Simulation summary

orthorhombic Cu2Y3 (space group Cmmm) was studied in the RPA on a reaction (on r2SCAN's orbitals), where its energy given off on taking up H2 by the RPA equals 2.20 eV per molecule.